First-principles data

Compound	Space group	Case	Functional	Remark	Result
unsupported 8-cation-layer (110) slab cleaved from ferroelectric o-HfO2 (Pca21)	-	bare 1×2 slab, polar axis along c	PBEsol on r2SCAN+rVV10 geometries	not checked against measurements	specific surface energy (mean of both faces) 1.68 J m⁻²; energy measured from that of the bulk P21/c monoclinic structure 538.7 meV per cation; E_rel of the parent crystal (reference: bulk monoclinic P21/c) 60.0 meV per cation; absolute difference in E_vac between the top and bottom surfaces 0.00 eV
β-Si3N4(0001) with 6.0 OH/nm² and 6.0 NH/nm²	-	tris(acetylacetonato)ruthenium adsorbed, supercell area 1.50 nm², p_gas = 10 Pa	transition-state theory on optB88-vdW//r2SCAN+rVV10	not checked against measurements; a lower, reacted state exists; the slab has a lower form	log10 of the equilibrium site occupancy (fraction of sites) by the intact molecule at 250 °C, neglecting reactions -5.5
periclase (magnesia)	-	N substitutional on O, charge state +1, 2 unpaired electrons, free-carrier scattering neglected	HSE06 (partly with r2SCAN force constants) + T-matrix and Boltzmann transport	the same calculation in r2SCAN missed its lab check on dopants that give free carriers; the defect's scattering is probably a little low; leaves out scattering by the defect's spin or reorientation	defect density threshold for 10% suppression of κph at T = 300 K 3.2e+19 per cm³; defect density threshold for 50% suppression of κph at T = 300 K 4.1e+20 per cm³
thermal MoSi2 ALD on MoSi2(112) (tetragonal, Si-terminated) with the precursor Mo((CH3)3CN)2(N(CH3)2)2 followed by the co-reactant SiH4	-	doses: 10 Pa for 2 s then 100 Pa for 10 s, with 5 s purges	a mean-field microkinetic model on optB88-vdW//rev-vdW-DF2 (worse than guessing on published processes)	this model missed its lab check; growth from the precursor alone may be false; the model has no sink for the precursor's carbon, so any that stays limits growth; saturation is unsure, as dense layers rebuild the surface; no growth of MoSi2, with solid Si3N4 favoured; that may be false, as this functional puts deposition too far uphill	net Mo growth per cycle at 400 °C 0.00 atoms/nm²; net Si growth per cycle at 400 °C 0.00 atoms/nm²
wurtzite-type AlN with zinc substituted on 8.33% and zirconium on 8.33% of the cation sites	-	(0001) film, 0% biaxial strain, one Al40Zn4Zr4N48 SQS, single-domain	PBEsol	the same calculation in r2SCAN+rVV10 missed its lab check	effective d33 of a film clamped by its substrate, along the film normal 6.30 pm/V
interstitial O in the subsurface of Si-terminated NiSi2(111)	-	most favorable subsurface site in the top 2.58 Å for the most weakly adsorbed atom at a coverage of 5.9 O atoms per nm² (3 per supercell), the rest left on the surface	rev-vdW-DF2	the layer reconstructs the surface, and other reconstructions may be lower; a whole plane shifted sideways, so it may depend on the slab's size	height of O relative to the top atomic plane of the clean surface -0.52 Å; O–Si NN distance 1.70 Å; O–Ni NN distance 2.02 Å; distance from O to its nearest O neighbor in the adlayer 2.63 Å; net charge on oxygen (Bader partitioning) -1.55 e
fluorinated Y2O3(111) surface of the bixbyite phase at a F coverage of 3.1 nm⁻²	-	reaction Y* + 3 F* + 2 Hhfac(g) → Y vacancy + YF(hfac)2(g) + 2 HF(g) at a top Y atom (originally bonded to 3 O and 3 F), 1.94 nm² surface cell	RPBE//r2SCAN+rVV10	r2SCAN+rVV10 missed its lab check on which materials etch	overall ΔE per removed atom 5.20 eV
MoN	Pnma	Cu migration by the vacancy mechanism, on Mo's site, paired with a vacancy of Mo, axes b < c < a	r2SCAN	a structure wasn't relaxed in its final electronic state	Bader atomic charge of copper in the transition-state configuration 0.68 e; Cu magnetic moment at the saddle point 0.02 μB; defect relaxation volume in the saddle-point configuration -2.9 Å3; shortest Cu–N separation in the transition-state geometry 2.01 Å; shortest Cu–Mo separation in the transition-state geometry 2.55 Å
alpha-Al2O3	R-3c	interstitial Fe, charge -1, spin 1/2, about C1 symmetry, nucleus: O with 3 Al at 1.82 to 1.89 Å and 1 Fe at 1.86 Å, 1.86 Å from the atom with the most spin	HSE06	this charge is never the stable one	¹⁷O isotropic hyperfine coupling constant 32.9 MHz; ¹⁷O dipolar hyperfine coupling T (A∥ = a_iso + 2T) 7.71 MHz; ¹⁷O quadrupolar coupling constant CQ 2.55 MHz; asymmetry parameter η 0.53; Voronoi spin population of the atom -0.017 electrons; site-projected net spin of s character (PAW sphere) -0.004 electrons
C3≡Si• dangling bond near the SiO2/4H-SiC(11-20) interface	-	0.8 Å into the 4H-SiC from interface 2, total charge +1, reaction: Si-H + H in a bond of the channel → bare Si + H2	r2SCAN	one path at one site in one model; an end point may not be fully relaxed; a higher saddle may be missing; more than one step, with one saddle converged; the path dips below its start; only H's modes are counted; the same calculation in HSE06 missed its lab check	zero-point energy correction to the forward activation energy, with hydrogen -0.087 eV; zero-point energy correction to the forward activation energy, with deuterium -0.062 eV; ZPVE correction to the reverse reaction barrier with H -0.011 eV; ΔZPE‡_rev (D) -0.007 eV; ZPE(final state) − ZPE(initial state), H isotope -0.077 eV; zero-point energy correction to the reaction energy, with deuterium -0.054 eV
the gas-phase oxidative addition Ru(CO)3 + CH3OH → RuH(CH3O)(CO)3	-	-	PW6B95-D3(BJ)//ωB97X-D3(BJ)	the same calculation in ωB97M-V missed its lab check on activation energies	activation enthalpy at 298 K relative to the separated reactants on the singlet surface -7.9 kJ/mol
gas-phase reaction In(NiPr2)3 → In(NiPr2)2 + NiPr2	-	-	ωB97M-V//PBE0-D3(BJ)	not checked against measurements	DH_298 (bond dissociation enthalpy) 231.5 kJ/mol; ΔGr at 298 K and 1 bar 167 kJ/mol; ΔGr at 500 K and 1 bar 122 kJ/mol; ΔGr at 700 K and 1 bar 77 kJ/mol
diamond-cubic germanium	No. 227	complex formed by P on a lattice site and Al on a lattice site, at the measured lattice, charge 0, atom: Ge with 3 Ge at 2.44 to 2.45 Å and 1 Al at 2.45 Å, 2.5 Å from the defect	r2SCAN ΔSCF	such values missed their lab check; one k-point can split like atoms by about 0.3 eV	Ge 2p XPS chemical shift relative to the defect-free host -0.38 eV; initial-state Ge 2p binding-energy shift with respect to the pristine crystal -0.37 eV; final-state term of the Ge 2p CLS (referenced to the defect-free bulk) -0.01 eV
In-Ga-Zn oxide (amorphous, 4:1:1 metal atomic ratio)	-	no defects introduced	r2SCAN	such values missed their lab check; a learned potential made the glass	average absolute oxygen-17 quadrupole coupling constant C_Q (mean of 4 quenched samples) 3.22 MHz; site-averaged absolute NQCC (C_Q) of O-17, minimum among 4 quenched structures 2.98 MHz; mean absolute ¹⁷O quadrupolar coupling constant C_Q (maximum of 4 quenched samples) 3.38 MHz; scatter (1σ) of the mean size of the quadrupole coupling C_Q of ¹⁷O (over 4 quenched samples) 0.17 MHz; mean size of the quadrupole coupling C_Q of ⁶⁷Zn (mean over 4 quenched samples) 24.1 MHz; mean size of the quadrupole coupling C_Q of ⁶⁷Zn (lowest of 4 quenched samples) 21.7 MHz
NMe3 adsorbed on bare NiAl(110)	-	coverage 1.08 per nm², intact	vdW-DF2	the same calculation in r2SCAN+rVV10 missed its lab check	adsorption energy (negative if bound) -0.74 eV
clean (100) surface of silicon with p(2×2) ordering of buckled dimers	-	surface Si atom (bonded to 3 Si, and to Si of the adsorbate; 0.3 Å below the adsorbate-free surface's top heavy atom) beside reacted SiH2Cl2 (split into ClH2Si (on Si) and Cl (on Si)), coverage 0.85 × 10¹⁴ cm⁻²	r2SCAN on r2SCAN+rVV10 geometries	other products may be lower	Q_Bader of Si (ground state) 0.14 e; net Bader charge of the core-ionized silicon atom, core-hole charge included -1.49 e
α-cristobalite SiO2(101) surface with 4.9 single silanol groups per nm²	-	O atom (in C4H9Cl2HfO; bonded to C and Hf; accepting an H bond from O) of the adsorbed product of the step O-HfCl3* + tBuOH → O-HfCl2(OtBu)* + HCl (earlier: HfCl4 binds at O-H and loses Cl as HCl), coverage 0.61 × 10¹⁴ cm⁻²	HSE06 ΔSCF on r2SCAN+rVV10 geometries	its lab check passed, but had no case like this; the product may have lower forms	O 1s BE (vs. E_vac of the adsorbate-free surface, one-point calibration to experiment) 536.90 eV; O 1s binding energy shift relative to the substrate peak -1.05 eV
low-density amorphous InGaZnO4 (5.53 g/cm³)	-	O atom (neighbours In at 2.07 Å (which has 6 O), In at 2.10 Å (5 O), In at 2.12 Å (5 O); 2.43 Å from the defect) at an O vacancy (charge +2; the missing O was bonded to 2 In, 1 Ga and 1 Zn; nearest metals Zn at 2.2 Å, In at 2.5 Å, In at 2.6 Å, Ga at 3.0 Å and Ga at 3.3 Å), convolved with a 1 eV broadening function, energies calibrated on the observed peak of ZnO	LAK with a full core hole on r2SCAN geometries	not checked against measurements; a learned potential made the glass; includes a lasting rearrangement of the glass	peak absorption cross section at the oxygen K edge (1st peak out of 2) 0.73 Mb; σ_peak (O K-edge, 2nd of 2 peaks) 0.84 Mb
RhSi	Pnma	0.2 at.% excess Si	r2SCAN + transition-state theory with r2SCAN vibrations	this method missed its lab check on diffusion in compounds; a lower path may exist	Ea of the net-transport (non-tracer) diffusivity of Si along a at 300 °C 2.89 eV; log10 D_Si (cm²/s) at 100 °C, ∥ a, net transport, not tracer -41.4; log10 D_Si (cm²/s) at 300 °C, ∥ a, net transport, not tracer -27.8; log10 D_Si (cm²/s) at 400 °C, ∥ a, net transport, not tracer -24.0; pre-exponential factor of the net-transport (not tracer) diffusion coefficient of Si along a 0.005 cm²/s; activation volume ΔV* of the net-transport diffusion coefficient of Si along a (not the tracer coefficient) 0.31 atomic volumes
bare W(110) versus amorphous SiO2 with 4.1 OH per nm²	-	initial uptake of (cyclopentadienyl)tris(dimethylamido)hafnium after the inhibitor hexafluoroacetylacetone (enol) (100 Pa; a full layer wherever it stays), precursor at 10 Pa	transition-state theory on rev-vdW-DF2//r2SCAN+rVV10 (no better than guessing on published processes)	this method missed its lab check on sticking probabilities; first steps on ideal surfaces, not a film's selectivity; one patch of a glass that a learned potential made; the slab has a lower form; this approach missed its lab check on selectivity; uptake on W(110) is rough	log10 of the ratio of the uptake rate on W(110) to that on SiO2 at 150 °C -6.6; log10 of the ratio of the uptake rate on W(110) to that on SiO2 at 250 °C -7.5; log10 of the ratio of the uptake rate on W(110) to that on SiO2 at 350 °C -8.0
In-Ga-O in the amorphous phase (In:Ga at. ratio 1:2)	-	In atom (bonded to 5 O; 3.88 Å from the defect) at an O vacancy (charge +2; the missing O was bonded to 1 In and 2 Ga; nearest metals Ga at 1.8 Å, Ga at 2.2 Å, In at 2.7 Å, Ga at 3.5 Å and Ga at 3.5 Å)	r2SCAN	such values missed their lab check, which had only other elements; a learned potential made the glass; includes a lasting rearrangement of the glass	¹¹⁵In NMR quadrupolar coupling parameter C_Q -215 MHz; electric field gradient asymmetry parameter 0.79
MoCl4* → MoCl3* + Cl* on Mo(110) already carrying 10.7 × 10¹⁴ O adatoms/cm²	-	surface cell area 1.12 nm²	rev-vdW-DF2	the layer has a lower arrangement that the search missed	r(Mo···Cl) of the scissile bond in the transition structure 2.60 Å; ν_imag of the transition state (magnitude, slab frozen) 38 cm^-1; net Bader charge of the adsorbate at the transition state -0.67 e; ZPE correction to Ea,fwd -0.01 eV
N_O defect in a-In-Ga-Zn-O with a cation ratio of In:Ga:Zn = 2:3:1	-	charge -1, as a nitride ion, with N bonded to Ga at 1.85 Å, Ga at 1.93 Å, Ga at 2.01 Å, In at 2.22 Å	r2SCAN	a learned potential made the glass	harmonic frequency of the defect's highest localized mode with the host clamped 752 cm^-1; Bader charge on that N atom -1.62 e
cluster of 6 Zn atoms on W(110)	-	most stable of the structures adsorbed flat	r2SCAN+rVV10	-	minimum Zn–Zn distance within the cluster 2.62 Å; shortest bond length to surface W 2.55 Å; total Bader charge of the cluster -0.49 e; sum of the Hirshfeld spin moments of the cluster atoms 0.0 μB; cluster adhesion energy referenced to the unrelaxed gas-phase cluster in its supported shape (positive means bound) 12.00 eV